Simulation summary

Q: What does r²SCAN+SOC give for CuInSeS [C2] (P1 order with 50% unlike pairs) (remark: doubtful: it includes the strain energy of another functional's geometry)?
A: The ΔHf is -0.54 eV atom⁻¹.

Q: What does TM give for FeCoPtAu5 [Pmm2] (remark: doubtful: it includes the strain energy of another functional's geometry)?
A: The ΔHf is 0.13 eV atom⁻¹.

Task: estimate the PET-OMat-S (machine-learned potential) result for Ca₂Co₃P [R3̄m].
Answer: VRH shear modulus G 27.07 GPa, Hill Young's modulus EH 74.16 GPa, C11 153.8 GPa, C12 97.31 GPa, C13 61.60 GPa and C33 122.7 GPa

Task: estimate the r²SCAN result for Y₃MnAl₃Si₂ [P6̄2m].
Answer: density of states within about 0.2 eV of the Fermi energy 0.433 states/eV per atom, electron spin polarization in an energy window around EF -12.51 % and maximum local spin moment 3.083 μ_B

Q: What does WC give for Au₃InBi [P3m1] (under biaxial strain of +3% in the (0001) plane, other dimensions fixed)?
A: The calculated band gap is 0.00 eV.

Task: estimate the r²SCAN result for CaPb₂Hf₃O₉ [Cmmm].
Answer: CBM effective mass 0.58 m_e

Task: estimate the DD-r²SCANH result for C₇H₉NO₂S [P1] (under an applied pressure of 2 GPa).
Answer: calculated band gap 6.48 eV

Task: estimate the BLYP result for Sc₂IrCoGa₄ [Amm2] ((001) in-plane biaxial strain of -2%).
Answer: calculated band gap 0.00 eV

Task: estimate the BEEF-vdW result for Sr₃LaTa₂Fe₂O₁₂ [P1] (in the ferromagnetic phase).
Answer: density of states within about 0.4 eV of the Fermi energy 0.267 states/eV per atom, electron spin polarization in an energy window around EF -99.80 % and maximum local spin moment 3.822 μ_B

Q: What does HSE give for Fe₇Pt [Pmmm]?
A: The net magnetic moment μ is 2.59 μ_B/atom.

Q: What does r²SCAN give for V8Pt [I4/mmm]?
A: The K0 is 212 GPa.

Q: What does GGA-PBEsol give for HfVO₄ [C2/m]?
A: The ΔHf is -2.99 eV atom⁻¹.

Q: What does PET-OMat-S (machine-learned potential) give for PbGe₂SeTe₂ [Cm]?
A: The K0 is 31 GPa.

Q: What does r²SCAN give for In₆P₃AsSb₂ [P3m1] (uniaxially strained by +2% along [0001], zero transverse strain)?
A: The mean NN distance is 2.636 Å, the d_min(P–first shell) is 2.576 Å and the longest P bond length in the first coordination shell is 2.639 Å.

Q: What does MVS give for Ba₂RuBiO₆ [Fm3̄m] (remark: not the ground state)?
A: The CBM effective mass is 1.67 m_e.

Q: What does GGA-PBEsol give for CsKGe2H6 [Pm] (on the lattice of RbKGe2H6)?
A: The elastic Debye temperature θD is 197.5 K.